First-principles data

1. ZrSn₂S₂Se₄ (space group No. 156), +1.2% axial strain in the [0001] direction: r²SCAN+D3(BJ) average strain perpendicular to the loading direction -0.063 %
2. MgCdSTe (space group P3m1), -0.5% uniaxial strain along [0001]: HSE06 hybrid DFT average strain perpendicular to the loading direction 0.159 %